Simulation summary

Pb2SSe (P4/mmm) was studied in BLYP, where its mean atomic volume equals 31.0 Å³/atom.